DFT (PBE) run on trigonal MgCdZnTe3 in P3m1, +1% biaxial strain in the (0001) plane, other dimensions held finished: computed minimum vertical band gap = 0.929 eV